Calculated properties

ScGaInAlO6 [Cm, No. 8]
functional: PBEsol
remark: doubtful
reciprocal of the direction-averaged inverse hole effective mass: 2.005 m₀

W2MoS3Se3 [Cm, No. 8]
functional: PBE+D3(BJ)
reciprocal of the direction-averaged inverse hole effective mass: 0.751 m₀

Mg2Zn2TeSe3 [R3m, No. 160]
functional: PW91
reciprocal of the direction-averaged inverse hole effective mass: 0.380 m₀

sodium bismuth titanate [R3, No. 146]
functional: mBJ
reciprocal of the direction-averaged inverse hole effective mass: 2.715 m₀